MnTi(BO3)2 (R-3) | GW (G0W0@r2SCAN) | theoretical least direct gap 3.50 eV | theoretical band gap with spin-orbit coupling 3.51 eV | quasiparticle weight at valence top 0.69 | quasiparticle weight at conduction bottom 0.67
Ni3S2Se2V (Cmm2) | r²SCAN | magnetisation 0.22 T | spin polarisation at Fermi level -66 %
In2MoO8U (Cmmm) | r2SCAN+U | mean spins with what they induce (Mo) 2 μB
SrPtSn3 (I4mm) | r²SCAN (remark: metallic, and in good metals electrons carry most of the heat) | bulk over shear modulus 3.15 | longitudinal sound speed 3.52 km/s | transverse sound speed 1.66 km/s | mean sound speed 1.87 km/s | Debye temperature 187 K | minimum lattice thermal conductivity 0.43 W/(m K)
Br4CrFr2 (I4/mmm) | r2SCAN+U+rVV10 | unscreened plasma energy of free electrons 1.43 eV | least unscreened plasma energy over polarisations 0.14 eV | lowest plasmon 1.25 eV | interband onset 0.54 eV | width of clear window above plasmon 0.00 eV | sunlight absorbed by an opaque piece 89 %
MnRbS4Th (P-1) | r2SCAN+rVV10 | nearest neighbours (Mn–S) 2.23 Å | nearest neighbours (Th–S) 2.75 Å | nearest neighbours (Rb–S) 3.33 Å
AgLaYZn (P4mm) | r²SCAN | states at the Fermi level per eV per atom of its element (La 5d) 1.05 | states at the Fermi level per eV per atom of its element (La 4f) 0.11 | states at the Fermi level per eV per atom of its element (Y 4d) 0.89 | states at the Fermi level per eV per atom of its element (Ag 4d) 0.057 | states at the Fermi level per eV per atom of its element (Zn 3d) 0.014
BaGdO2 (R-3m) | r²SCAN | volume 17.4 Å³ per atom
Ba2Cu2SbP (P-6m2) | r2SCAN+rVV10 | plasma frequency 1.64 eV | rms Fermi velocity 4.07 ×10⁵ m/s | resistivity times mean free path 78.4 ×10⁻¹⁶ Ω m² | lowest plasma frequency 0.92 eV | highest plasma frequency 1.90 eV | resistivity times mean free path along best axis 61.0 ×10⁻¹⁶ Ω m²
Li2PaS6Y2 (C2/m) | r²SCAN | mean electron mass 0.85 electron masses
KSrCeCl6 (P-31c) | r2SCAN+U | site moments (Ce) 0.99 μB
MgSc2Se3 (Immm) | r²SCAN | mean Bader basin volume (Mg) 5.9 Å³ | mean Bader basin volume (Sc) 11.8 Å³ | mean Bader basin volume (Se) 31.0 Å³
Al4Ca2Ga3Ge (P-4m2) | r²SCAN | unscreened plasma energy of free electrons 5.13 eV | least unscreened plasma energy over polarisations 1.84 eV | lowest plasmon 13.67 eV | sunlight absorbed by an opaque piece 39 % | daylight through a 10 nm film 14 % | width of hyperbolic range 0.39 eV
Ti4Rh3Ir (P4/mmm) | r²SCAN | mean Bader charge (Ti) 1.46 e | mean Bader charge (Rh) -1.41 e | mean Bader charge (Ir) -1.60 e
AuKO8S2 (P-1) | HSE | theoretical least direct gap 3.60 eV | theoretical band gap with spin-orbit coupling 3.50 eV | theoretical least direct gap with spin-orbit coupling 3.67 eV
S2SeSn4Te (P2/m) | r2SCAN+rVV10 (remark: metallic, and in good metals electrons carry most of the heat) | bulk over shear modulus 1.77 | longitudinal sound speed 4.07 km/s | transverse sound speed 2.31 km/s | mean sound speed 2.57 km/s | Debye temperature 256 K | minimum lattice thermal conductivity 0.54 W/(m K)
C28H28CuN14 (P-1) | HSE | sizes of the largest moments within atomic spheres (Cu) 0.74 μB
CaIrSrZn (R3m) | r2SCAN+rVV10 | permittivity at 633 nm (ε1) -3.4 | permittivity at 633 nm (ε2) 12
Sr2LaZn (P4mm) | r²SCAN | unscreened plasma energy of free electrons 1.72 eV | least unscreened plasma energy over polarisations 1.18 eV | lowest plasmon 9.55 eV | plasmonic quality −ε1/ε2 at 633 nm 0.61 | sunlight absorbed by an opaque piece 40 % | daylight through a 10 nm film 40 %
Ba2CoO5Y (P21/c) | r2SCAN+U shifted to the HSE06 gap | refractive index at long wavelengths 1.96 | electronic permittivity 3.82 | refractive index at 589 nm 2.01 | birefringence at long wavelengths 0.071 | birefringence at 589 nm 0.087 | Abbe number 23
C2GeZnZr4 (P-6m2) | r²SCAN | quadrupole coupling size (Ge) 107 MHz | highest NQR line (Ge) 17.8 MHz | field gradient Vzz (C) 0.09 ×10²¹ V/m² | field gradient's asymmetry (C) 0.00
RbPdPuTe3 (P21/m) | r2SCAN+rVV10 | plasma frequency 1.22 eV | rms Fermi velocity 2.51 ×10⁵ m/s | resistivity times mean free path 87.8 ×10⁻¹⁶ Ω m² | lowest plasma frequency 0.21 eV | highest plasma frequency 2.06 eV | resistivity times mean free path along best axis 30.8 ×10⁻¹⁶ Ω m²
HfInIrO6 (P42nm) | r²SCAN | volume 12.1 Å³ per atom
Cr2HfK3Se6 (C2/m) | r2SCAN+rVV10 | sizes of spin moments (with spin-orbit coupling, Cr) 3.32 μB | net spin moment (with spin-orbit coupling) 7.00 μB per formula unit